Simulation summary

bare α-Al2O3(0001), one impact of a neutral 25 eV Ar atom, incident along the normal, on a line that passes 0.74 Å from O 0.1 Å below the top and 1.36 Å from Al at the top, slab at 0 K | r2SCAN molecular dynamics (remark: not checked against measurements; the total energy wasn't well conserved; one trajectory, not a mean) | final translational energy E_f of scattered Ar 2.77 eV | final-to-initial energy ratio of scattered Ar 11.1 %
initially bare monoclinic HfO2(-111), after adding 5.3 HF per nm², one impact of a neutral 25 eV Ar atom, normal incidence, impact line 1.68 Å from a H atom 0.8 Å below the top and 1.51 Å from an O atom 1.7 Å below the top, slab at 0 K | r2SCAN molecular dynamics (remark: not checked against measurements; the total energy wasn't well conserved; one trajectory, not a mean) | final translational energy E_f of scattered Ar 10.49 eV | final-to-initial energy ratio of scattered Ar 42.0 %